Task: estimate the vdW-DF2 result for RbBiTe2 [R-3m].
Answer: conduction-band effective mass 0.14 m_e

Task: estimate the r2SCAN result for AlGa3P2AsSb [Pmm2] (remark: doubtful).
Answer: conduction-band effective mass 0.18 m_e

Q: What does HSE06 give for FrRuCl₆ [R-3] (remark: not the ground state; doubtful)?
A: The conduction-band effective mass is 2.22 m_e.

Task: estimate the r2SCAN result for CuInCl₄ [I-4].
Answer: conduction-band effective mass 0.51 m_e

Task: estimate the SCAN+rVV10 result for Hf2Ti2N4SO [Amm2] (remark: doubtful).
Answer: conduction-band effective mass 0.35 m_e

Q: What does AM05 give for NaLa2TaS4O2 [P1] (remark: doubtful)?
A: The conduction-band effective mass is 0.94 m_e.

Q: What does r2SCAN give for Hg2Zn3S4Se [I-4m2]?
A: The conduction-band effective mass is 0.11 m_e.

Task: estimate the HSE06 result for GaAl3Sb2As2 [Pmm2].
Answer: conduction-band effective mass 0.14 m_e

Q: What does PBEsol give for InGaAlP₃ [Pmm2] (remark: doubtful)?
A: The conduction-band effective mass is 0.24 m_e.

Task: estimate the PBEsol result for Ba2Lu2O5 [P4/mmm].
Answer: conduction-band effective mass 0.66 m_e

Task: estimate the SCAN+rVV10 result for K₂MnCl₅Br [I4mm].
Answer: conduction-band effective mass 0.85 m_e

Q: What does r2SCAN+SOC give for Mg₂LaZnP₃ [P6₃/mmc]?
A: The conduction-band effective mass is 0.46 m_e.